Compound & System & Method & Remark & ¹⁷O a_iso [MHz] & Smallest-magnitude ¹⁷O A-tensor principal component [MHz] & Principal ¹⁷O hyperfine coupling constant of intermediate magnitude [MHz] & ¹⁷O HFC tensor principal value of greatest magnitude [MHz] \\
\hline
a-InGaZnO4 (cooling rate 3 K/ps) & O atom (neighbours Ga at 1.81 Å (which has 4 O), Zn at 1.95 Å (4 O), In at 2.19 Å (6 O); H at 2.20 Å; 2.2 Å from the defect) at interstitial H (charge 0; as H on metal; nearest metals Zn at 1.7 Å, Ga at 2.1 Å, Zn at 2.8 Å, Ga at 3.2 Å and In at 3.4 Å) & LAK on r²SCAN geometries & a learned potential made the glass; this form is never the stable one in HSE06 & -39.1 & -21.5 & -21.7 & -74.2 \\